DFT-r2SCAN run on intermetallic V4W3Rh (No. 47) finished: energy of formation = -0.18 eV/atom
DFT-r2SCAN run on intermetallic Ba6RuAu (No. 148) finished: bulk modulus = 13 GPa